| crystal | case | functional | remark | Bader atomic charge Q(Ru) of the reacting atom in the transition-state structure [e] | Bader atomic charge Q(O) of the reacting atom in the transition-state structure [e] | Bader atomic charge Q(W) of the reacting atom in the transition-state structure [e] | Bader atomic charge Q(F) of the reacting atom in the transition-state structure [e] |
|---|---|---|---|---|---|---|---|
| adsorbate-free RuO₂(110) | reaction WF6 → WF5* + F* (dissociative adsorption), slab model with a 1.18 nm² lateral cell | r²SCAN+rVV10 | r2SCAN+rVV10's magnetism here may be an artefact | 1.94 | -1.08 | 3.42 | -0.64 |